Computed values

HSE06 gives Pt$_2$AlGe (Pmc2$_1$, no. 26) a density of states N(E) averaged over approximately E$_F$ ± 0.4 eV of 0.172 states/eV per atom and a largest normal-mode wavenumber at the simulation cell's Brillouin-zone center of 358.5 cm-1.
LDA gives TiSn$_3$Se$_8$ (P2/m, no. 10) a density of states N(E) averaged over approximately E$_F$ ± 0.4 eV of 0.322 states/eV per atom.
PBEsol gives ZrZnIn (P63/mmc) a density of states N(E) averaged over approximately E$_F$ ± 0.4 eV of 0.384 states/eV per atom and a largest normal-mode wavenumber at the simulation cell's Brillouin-zone center of 228.5 cm-1.
PBEsol gives Ag$_2$In$_3$Sn (Fmm2, no. 42) a density of states N(E) averaged over approximately E$_F$ ± 0.4 eV of 0.355 states/eV per atom.
PBEsol predicts that HfV2Rh9 (P-3m1) (+1.6% biaxial strain in the (0001) plane) has a density of states N(E) averaged over approximately E$_F$ ± 0.4 eV of 0.761 states/eV per atom, an energy relative to the unstrained structure of 12.55 meV atom⁻¹ and a mean in-plane stress σ$_∥$ (positive = tensile) of 8.728 GPa.
SCAN predicts that CoNi$_3$Si$_8$ (Pm$\bar{3}$m, no. 221) (ε_[110] = -0.75%, uniaxial) has a density of states N(E) averaged over approximately E$_F$ ± 0.4 eV of 0.149 states/eV per atom.
r2SCAN gives Sc9Hf2Zr (Immm) (-0.75% uniaxial strain along [010]) a density of states N(E) averaged over approximately E$_F$ ± 0.4 eV of 1.496 states/eV per atom, an energy relative to the unstrained structure of 0.060 meV atom⁻¹ and an axial stress under uniaxial loading (tensile positive) of -0.290 GPa.
rVV10 predicts that TaPt$_2$S$_3$Se$_3$ (Cm, no. 8) has a density of states N(E) averaged over approximately E$_F$ ± 0.4 eV of 0.434 states/eV per atom, a G$_{VRH}$ of 21.26 GPa, a VRH-averaged elastic modulus E of 54.53 GPa and a ν$_{VRH}$ of 0.282.
PBEsol gives YLu3Zr2P6 (Amm2) a density of states N(E) averaged over approximately E$_F$ ± 0.4 eV of 0.265 states/eV per atom.
r2SCAN predicts that GeSi$_5$C$_5$Sn (P3m1, no. 156) (at 10 GPa) has a density of states N(E) averaged over approximately E$_F$ ± 0.4 eV of 0.103 states/eV per atom.
r2SCAN predicts that AlB$_3$Sb$_3$As (Pm, no. 6) has a density of states N(E) averaged over approximately E$_F$ ± 0.4 eV of 0.080 states/eV per atom.
PBEsol predicts that LaAgPt2Al2 (Cccm) (remark: doubtful) has a density of states N(E) averaged over approximately E$_F$ ± 0.4 eV of 0.546 states/eV per atom.
PBEsol gives IrPtRh2 (P2/m) a density of states N(E) averaged over approximately E$_F$ ± 0.4 eV of 1.369 states/eV per atom, a largest normal-mode wavenumber at the simulation cell's Brillouin-zone center of 236.6 cm-1 and an E$_{mix}$ (ref. IrRh and PtRh, both R$\bar{3}$m) of 27.46 meV atom⁻¹.
r2SCAN gives LaLu$_3$Co$_4$Si$_4$ (I4mm, no. 107) a density of states N(E) averaged over approximately E$_F$ ± 0.4 eV of 0.552 states/eV per atom, a largest normal-mode wavenumber at the simulation cell's Brillouin-zone center of 389.6 cm-1 and an E$_{mix}$ (ref. LaCoSi and LuCoSi, both P4/nmm) of 34.03 meV atom⁻¹.
HSE06 gives ZrTaSi$_2$O$_7$ (C2, no. 5) (remark: doubtful: a missing or small moment may come from starting with too little spin, or none) a density of states N(E) averaged over approximately E$_F$ ± 0.4 eV of 0.243 states/eV per atom.
GAM gives Hf$_2$GaN (Cm, no. 8) a density of states N(E) averaged over approximately E$_F$ ± 0.4 eV of 0.331 states/eV per atom.